Crystal & Case & Theory & Remark & Quadrupole coupling C_Q of ¹⁷O [MHz] \\
\hline
InGaZnO₄ quenched into the amorphous state at 270 K ps⁻¹ & O atom (bonded to 2 In and 2 Zn at 1.94 to 2.20 Å), pristine structure from quench run 4 & HSE06 on r2SCAN geometries & such values missed their lab check; a learned potential made the glass; the sign means little, as η is near 1 & -2.83 \\